First-principles data

compound & symmetry & functional & formation energy [eV/atom] \\
\hline
Hf3CN & R3m & DFT (r2SCAN) & -1.3 \\
CuNiSb & P4/nmm & vdW-DF2 & 0.0 \\
Au2Ag2Al intermetallic & I4/mmm & r2SCAN+SOC & -0.2 \\
Pt5Rh intermetallic & P4/mmm & LAK & 0.0 \\
Sc3PdNi2 intermetallic & P4/mmm & MACE-MPA-0 (machine-learned potential) & -0.6 \\
NbVPt2 intermetallic & P4/mmm & DFT (PBEsol) & -0.6 \\
MgCu2O4 & I41/a & AM05 & -1.1 \\
hafnium tantalum vanadium carbide (HfTa2VC3) & R3m & BEEF-vdW & -0.6 \\
HfAu2Cu intermetallic & P4/mmm & hybrid DFT (HSE06) & -0.3 \\
TaMo5 & Cmmm & hybrid DFT (HSE06) & -0.1 \\
CuGaSeS & Cc & DFT (r2SCAN) & -0.6 \\
lithium lead phosphide (LiPbP) & P4/nmm & DFT (PBEsol) & -0.3 \\